r²SCAN run on substitutional N_O near the interface of SiO2 on a Si3N4 substrate, 5.2 Å from interface 2 in a-SiO2, coordinated by 2 Si (remark: one site in one model; one charge is only metastable; the same calculation in HSE06 missed its lab check) finished: (+1/0) charge transition level above the VBM of amorphous Si3N4 = -1.85 eV